With PET-OMAD-S+D3(BJ) (machine-learned potential), we obtain for Ga5P2As3 in Imm2 a ΘD (elastic) of 339.0 K.
With GFN1-xTB (tight binding), we obtain for zinc-blende Si0.5Ge0.5 a ΘD (elastic) of 382.4 K.
Calculations on ordered PtGe0.5Si0.5 in Pmn21 with MACE-MPA-0 (machine-learned potential) yield a ΘD (elastic) of 273.1 K.
With PBE, we obtain for Mg2BeCd2Te5 in R3m a ΘD (elastic) of 180.3 K.
Calculations on Ba2SrZr2SnO9 in Cmmm with MACE-MPA-0 (machine-learned potential) yield a ΘD (elastic) of 468.4 K.
With rigid-ion Morse (force field), we obtain for SnGe2O6 in C2 a ΘD (elastic) of 239.6 K.
With SevenNet-0 (machine-learned potential), we obtain for ordered Na0.5Li0.5ScF4 in P2/m a ΘD (elastic) of 328.6 K.
With PET-MAD-S 1.6+D3(BJ) (machine-learned potential), we obtain for Ba6N2BiAs in Fm-3m a ΘD (elastic) of 226.6 K.
Calculations on ordered Sn0.75Si0.25 in P-4m2 with WC yield a ΘD (elastic) of 241.1 K.
Calculations on ordered PdSe1.25S0.75 in R3 with PET-OMAD-S (machine-learned potential) yield a ΘD (elastic) of 208.6 K.
With PET-OMAD-S (machine-learned potential), we obtain for CdPbSe2 in P4/mmm a ΘD (elastic) of 203.7 K.
With r²SCAN, we obtain for ordered Sc0.25Al0.5In0.25N in Pmmm a ΘD (elastic) of 810.1 K.